First-principles data

formula	theory	remark	adatom-surface atom exchange rate per path at 25 °C [s⁻¹]	adatom-surface atom exchange rate per path at 100 °C [s⁻¹]	adatom-surface atom exchange rate per path at 250 °C [s⁻¹]	adatom-surface atom exchange rate per path at 400 °C [s⁻¹]
a single Sb adatom on Ag(100)	transition-state theory on PBEsol with r2SCAN+rVV10's prefactor	the same calculation in r2SCAN+rVV10 missed its lab check on barriers; the prefactor is assumed, and may be tenfold off	0.95	290	200000	7.5e+06
individual Zr atom on the (100) surface of Al	transition-state theory on PBEsol with r2SCAN+rVV10's prefactor	the same calculation in r2SCAN+rVV10 missed its lab check on barriers; the prefactor is assumed, and may be tenfold off	1.8e+09	8.2e+09	4.6e+10	1.2e+11
a single Co adatom on Cu(100) with W in a quarter of its top layer	transition-state theory on RPBE with PBEsol's prefactor	not checked against measurements; the adatom is metastable, as it's lower once it enters or rearranges the surface; the adatom is partly embedded, or the surface buckles under it; the added element's arrangement is assumed; the prefactor is assumed, and may be tenfold off	290	32000	6.7e+06	1.3e+08